Q: What does r2SCAN+U give for Pr4V5Si4O22 in P-1?
A: The C45 is -0.1 GPa, the C46 is -3.1 GPa and the C56 is 1.9 GPa.

Q: What does r2SCAN+U give for SrCo2(PO4)2 in P-1?
A: The C45 is -2.1 GPa, the C46 is 1.7 GPa and the C56 is 4.8 GPa.

Q: What does r2SCAN+rVV10 give for monoclinic C₁₂H₈F₂N₂ in P2₁/c?
A: The C44 is 4.3 GPa, the C55 is 9.4 GPa, the C66 is 3.5 GPa, the C15 is -4.5 GPa, the C25 is 2.1 GPa and the C35 is -3.3 GPa.

Q: What does r²SCAN give for orthorhombic Ba₆Ag₅Ge in Immm?
A: The C44 is 15.2 GPa, the C55 is 9.7 GPa and the C66 is 13.3 GPa.

Q: What does r2SCAN+U give for monoclinic NiIrO₄ in P2/c?
A: The C46 is 11.2 GPa.

Task: estimate the r²SCAN result for orthorhombic Sc₈FeSn₂ in Immm.
Answer: C11 136 GPa, C12 36.9 GPa, C13 36.7 GPa, C22 124 GPa, C23 42.0 GPa and C33 124 GPa

Q: What does r²SCAN give for orthorhombic Rh₅Al₆ in Immm?
A: The C44 is 93.2 GPa, the C55 is 81.1 GPa and the C66 is 97.5 GPa.

Task: estimate the r²SCAN result for triclinic Ca₃Be₂(HPO₄)₂(PO₄)₂·4H₂O in P1̄.
Answer: C24 2.4 GPa, C25 5.9 GPa, C26 3.3 GPa, C34 -3.7 GPa, C35 -4.6 GPa and C36 5.2 GPa